{"formula": "monoclinic YbKSiS4", "sg": "P2_1, monoclinic", "xc": "BLYP", "spin moment of Yb [μB]": 0.53}